{"compound": "monoclinic C₂₀H₃₀F₆FeP", "space_group": "C2/m, monoclinic", "method": "r2SCAN+rVV10", "splitting between the top valence band and the next same-spin band [eV]": 0.50, "energy separation between the spin-up and spin-down valence-band maxima [eV]": 0.47}
{"compound": "rhombohedral CsUBr₆", "space_group": "R3̄m, rhombohedral", "method": "r2SCAN+U", "splitting between the top valence band and the next same-spin band [eV]": 0.00}
{"compound": "monoclinic Tl₂Cu₂TeO₆", "space_group": "C2/m, monoclinic", "method": "DFT-r2SCAN", "splitting between the top valence band and the next same-spin band [eV]": 0.07}
{"compound": "monoclinic Ca₂CrAsO₆", "space_group": "P2₁/m, monoclinic", "method": "r2SCAN+U", "splitting between the top valence band and the next same-spin band [eV]": 0.03}
{"compound": "monoclinic TcBr₃Cl", "space_group": "Cc, monoclinic", "method": "r2SCAN+rVV10", "splitting between the top valence band and the next same-spin band [eV]": 0.02}
{"compound": "KIrCl2F4", "space_group": "P42/mcm", "method": "DFT-r2SCAN", "splitting between the top valence band and the next same-spin band [eV]": 0.00}
{"compound": "BaAg(CO3)2", "space_group": "C2/c", "method": "DFT-r2SCAN", "splitting between the top valence band and the next same-spin band [eV]": 0.00}
{"compound": "Ra2YWO6", "space_group": "R-3m", "method": "r2SCAN+U", "splitting between the top valence band and the next same-spin band [eV]": 2.38}
{"compound": "BaNp(PO4)2", "space_group": "C2/c", "method": "DFT-r2SCAN", "splitting between the top valence band and the next same-spin band [eV]": 0.00}
{"compound": "monoclinic CoNb₂(P₂O₇)₃", "space_group": "P2₁/c, monoclinic", "method": "r2SCAN+U", "splitting between the top valence band and the next same-spin band [eV]": 0.00, "energy separation between the spin-up and spin-down valence-band maxima [eV]": 0.67}
{"compound": "Na9U3Si4O20F2", "space_group": "P2/m", "method": "r2SCAN+U", "splitting between the top valence band and the next same-spin band [eV]": 1.82, "energy separation between the spin-up and spin-down valence-band maxima [eV]": 1.48}
{"compound": "Na2MnSnSe4", "space_group": "I-4", "method": "r2SCAN+rVV10", "splitting between the top valence band and the next same-spin band [eV]": 0.41}
{"compound": "orthorhombic Mg₁₄MnFeO₁₆", "space_group": "Pmmm, orthorhombic", "method": "r2SCAN+U", "splitting between the top valence band and the next same-spin band [eV]": 0.24}
{"compound": "Ca2FeTeO6", "space_group": "P-1", "method": "r2SCAN+U", "splitting between the top valence band and the next same-spin band [eV]": 1.05}
{"compound": "orthorhombic CdNiF₄", "space_group": "Cmmm, orthorhombic", "method": "r2SCAN+U", "splitting between the top valence band and the next same-spin band [eV]": 0.24}
{"compound": "monoclinic SrCuNiF₆", "space_group": "C2, monoclinic", "method": "r2SCAN+U", "splitting between the top valence band and the next same-spin band [eV]": 0.75}
{"compound": "C6H10BaNiO11", "space_group": "Cc", "method": "r2SCAN+U+rVV10", "splitting between the top valence band and the next same-spin band [eV]": 0.00, "energy separation between the spin-up and spin-down valence-band maxima [eV]": 0.48}
{"compound": "monoclinic K₃LiNp₂Te₆", "space_group": "C2/m, monoclinic", "method": "r2SCAN+rVV10", "splitting between the top valence band and the next same-spin band [eV]": 0.01}
{"compound": "Tl4VBr7", "space_group": "C2/m", "method": "r2SCAN+U+rVV10", "splitting between the top valence band and the next same-spin band [eV]": 0.21}
{"compound": "NaAg3F6", "space_group": "Amm2", "method": "DFT-r2SCAN", "splitting between the top valence band and the next same-spin band [eV]": 0.04}
{"compound": "RbOsTeO6", "space_group": "P312", "method": "DFT-r2SCAN", "splitting between the top valence band and the next same-spin band [eV]": 0.12}
{"compound": "tetragonal MgMnSe₂", "space_group": "P4/mmm, tetragonal", "method": "DFT-r2SCAN", "splitting between the top valence band and the next same-spin band [eV]": 0.00}
{"compound": "hexagonal MgCrN₂", "space_group": "P6₃/mmc, hexagonal", "method": "DFT-r2SCAN", "splitting between the top valence band and the next same-spin band [eV]": 0.05}
{"compound": "monoclinic CsCeCr₂O₈", "space_group": "C2/m, monoclinic", "method": "r2SCAN+U", "splitting between the top valence band and the next same-spin band [eV]": 2.83, "energy separation between the spin-up and spin-down valence-band maxima [eV]": 2.82}
{"compound": "triclinic Ca₂AgHgF₈", "space_group": "P1̄, triclinic", "method": "DFT-r2SCAN", "splitting between the top valence band and the next same-spin band [eV]": 0.04}
{"compound": "RbK2CmV2O8", "space_group": "P-3m1", "method": "DFT-r2SCAN", "splitting between the top valence band and the next same-spin band [eV]": 0.05}
{"compound": "NiVSbO6", "space_group": "P-31c", "method": "r2SCAN+U", "splitting between the top valence band and the next same-spin band [eV]": 0.04}
{"compound": "Rb3NaPu2O9", "space_group": "P-3m1", "method": "DFT-r2SCAN", "splitting between the top valence band and the next same-spin band [eV]": 0.00}
{"compound": "La3MoO7", "space_group": "P212121", "method": "r2SCAN+U", "splitting between the top valence band and the next same-spin band [eV]": 0.00}
{"compound": "AgCrHfS4", "space_group": "P2/m", "method": "DFT-r2SCAN", "splitting between the top valence band and the next same-spin band [eV]": 0.00}
{"compound": "tetragonal Cs₂OsCl₄F₂", "space_group": "I4/mmm, tetragonal", "method": "r2SCAN+rVV10", "splitting between the top valence band and the next same-spin band [eV]": 0.49}
{"compound": "orthorhombic Ba₂YCr₃O₇", "space_group": "Pmmm, orthorhombic", "method": "r2SCAN+U", "splitting between the top valence band and the next same-spin band [eV]": 0.35}